Calculated properties

r²SCAN run on (101) AuBaH surface [P4/nmm] finished: γ_surf = 0.4 J/m²
r²SCAN run on (10-10) AlOsRu6Ti6 surface [R-3] finished: WF = 4.2 eV
HSE run on Cr2B9P13 [P3m1] finished: calculated energy gap = 0.9 eV
r²SCAN run on Cu4NiGe [P4/nmm] finished: volume per atom = 12 Å³ per atom
r2SCAN+U+rVV10 run on MnAg2TeO6 [P-31c] (remark: the magnetic order is undecided) finished: largest site-resolved magnetic moment = 2.65 μB, magnetization = 0.00 T, energetic preference for ferromagnetism over the lowest-lying alternative ordering = 0.0 meV per magnetic atom
r²SCAN run on (114) TcMo3V4 surface [I4/mmm] finished: γ_surf = 3.0 J/m²
r²SCAN run on Al3BeCuNa2Si2 [Imm2] finished: net magnetic moment μ = 0.0 μB/atom
G0W0 with spin-orbit coupling run on Ga2ZnSiAs4 [I-42m] finished: calculated energy gap = 1.8 eV
r2SCAN+rVV10 run on Li4Zn2InSbS8 [P2] finished: volume per atom = 21 Å³ per atom
r2SCAN+D4 run on CuAgSb2S4 [C2/c] finished: volume per atom = 23 Å³ per atom
r²SCAN run on Be2Pd3La [P6/mmm] finished: calculated energy gap = 0.0 eV
HSE run on LuCsTe2 [P63/mmc] finished: calculated minimum vertical gap between the valence and conduction bands = 2.68 eV, calculated band gap in the presence of spin-orbit coupling = 1.64 eV